Simulation summary

In10CuRh8Li [P4/m, No. 83]
functional: HSE06
calculated VBM–CBM gap: 0.00 eV

ordered Ga0.5Al0.5F3 [R-3, No. 148]
functional: r²SCAN
STH binding energy: 1.73 eV
depth of the hole polaron level: 4.11 eV
hole polaron migration barrier: 0.20 eV

ordered GaSb0.2As0.8 [Cmc2_1, No. 36]
functional: r²SCAN
volume: 23.9 Å3/atom

Hf3La2N6 [C2/m, No. 12]
functional: r²SCAN
modulus of elasticity in shear: 99 GPa
modulus of elasticity: 248 GPa

MgSi2B12 [Imma, No. 74]
functional: r²SCAN
total magnetic moment per atom: 0.00 μB/atom

ordered In0.25Ga0.75N [P-43m, No. 215], V_{In}^0
functional: r²SCAN
change in net magnetic moment per vacancy: 3 Bohr magnetons

Pd4Ni(101) [I4/m, No. 87]
functional: r²SCAN
E_vac − EF: 4.70 eV

Ti13P2S27 [R3, No. 146]
functional: HSE06+D3
total magnetic moment per atom: 0.00 μB/atom